{"compound": "interstitial H in amorphous InGaZnO4 of low density (5.24 g/cm³)", "system": "168-atom sample no. 6, Fermi level at the conduction band minimum, against ½H2", "method": "HISS", "remark": "a learned potential made the glass; not checked against measurements; includes a lasting rearrangement of the glass", "defect formation energy at the lowest-energy site (q = -1, OH beside two trapped electrons) [eV]": -0.44}
{"compound": "interstitial hydrogen in amorphous indium gallium oxide (In:Ga = 1:5)", "system": "180-atom sample no. 1, Fermi level at the conduction band minimum, against ½H2", "method": "HSE06 (relaxed in HSE06)", "remark": "a learned potential made the glass; not checked against measurements; includes a lasting rearrangement of the glass", "defect formation energy at the lowest-energy site (q = -1, OH beside two trapped electrons) [eV]": 0.45}